{"formula": "antipolar orthorhombic Pbca HfO2 with cation fractions of 12.5% aluminum and 6.25% molybdenum", "case": "fully relaxed, single Hf26Al4Mo2O64 SQS", "xc": "r²SCAN+rVV10", "effective coordination number of Al": 5.2, "average first-shell bond length of Al [Å]": 1.951, "effective coordination number of Hf": 6.8, "average first-shell bond length of Hf [Å]": 2.126, "effective coordination number of Mo": 5.6, "average first-shell bond length of Mo [Å]": 1.926}
{"formula": "rock salt AlN with Be on 16.7% of the cation sites and Ge on 16.7% of the cation sites", "case": "stress-free, one quasi-random Al32Be8Ge8N48 cell", "xc": "r²SCAN+rVV10", "effective coordination number of Al": 5.9, "average first-shell bond length of Al [Å]": 2.015, "effective coordination number of Ge": 5.9, "average first-shell bond length of Ge [Å]": 1.996, "effective coordination number of Be": 3.1, "average first-shell bond length of Be [Å]": 1.773}
{"formula": "antipolar Pbca HfO2 co-doped with 3.12% Al and 3.12% Y on the cation sublattice and charge-compensated by 1.56% vacancies on the O sublattice", "case": "fully relaxed, single Hf30AlYO63 SQS", "xc": "r²SCAN+rVV10", "effective coordination number of Al": 4.9, "average first-shell bond length of Al [Å]": 1.900, "effective coordination number of Hf": 6.7, "average first-shell bond length of Hf [Å]": 2.129, "effective coordination number of Y": 6.9, "average first-shell bond length of Y [Å]": 2.270}